Calculations on a Hf atom (in Br3Hf; bonded to 3 Br, and to 2 N of the surface) of reacted HfBr4 (split into Br3Hf (on N) and Br (on Si)) on amorphous Si$_{3}$N$_{4}$ slab terminated by NH$_{2}$ (4.3 nm⁻²) and NH (4.3 nm⁻²) (coverage 0.86 per nm²) with HSE06 ΔSCF on r2SCAN+rVV10 geometries (remark: its lab check passed, but had no case like this; one small patch, and a learned potential made the glass; the surface is metastable, as it has a lower form; its calibration, in a metal, may not carry over; other products may be lower; less sure, as electrons probably drifted into a level that the hole pulls down; less sure for a transition metal in a compound) yield a Hf 4f7/2 BE (vs. E$_{vac}$ of the adsorbate-free surface, one-point calibration to experiment) of 21.02 eV.
Calculations on a surface Hf atom (bonded to 4 F and 4 O; 2.3 Å below the adsorbate-free surface's top heavy atom) beside intact adsorbed EtOH on monoclinic HfO$_{2}$(-111) fluorinated to 18.3 F atoms/nm² (coverage 0.76 per nm²) with r2SCAN ΔSCF on r2SCAN+rVV10 geometries (remark: its lab check passed, but had no case like this; the surface is metastable, as it has a lower form; its calibration, in a metal, may not carry over; a bond of the surface opens; less sure for a transition metal in a compound) yield a Hf 4f7/2 BE (vs. E$_{vac}$ of the adsorbate-free surface, one-point calibration to experiment) of 24.86 eV.